Calculations on KNF6 (space group R-3m, No. 166) with r²SCAN shifted to the HSE06 gap yield an ordinary refractive index at 589 nm of 1.56 and a nc(589 nm) of 1.57.
Calculations on SrBiCuOSe2 (space group P21/m, No. 11) with r2SCAN yield a Sr-site Vzz of 4.31 ×10²¹ V/m², a quadrupole asymmetry parameter for strontium of 0.94, an abs(CQ) for Sr of 31.8 MHz, a highest-frequency Sr NQR line of 4.90 MHz, a Bi-site Vzz of -40.2 ×10²¹ V/m² and a quadrupole asymmetry parameter for bismuth of 0.28.
With r²SCAN+U, we obtain for CrReO4 (space group C2/m, No. 12) a Drude plasma energy ħΩ_p of 0.47 eV, a root mean square (RMS) electron velocity on the Fermi surface of 1.11 ×10⁵ m/s, a bulk resistivity × electron mean free path of 258 ×10⁻¹⁶ Ω m², a lowest Drude plasma frequency of 0.42 eV, an ωp,max of 0.54 eV and a product of resistivity and electron mean free path along the most favourable axis of 205 ×10⁻¹⁶ Ω m².
Calculations on KNaNbBr6 (space group P-31c, No. 163) with r²SCAN+rVV10 yield a me* (∥ ab) of 3.3 m0 and an effective electron mass in the c direction of 4.3 m0.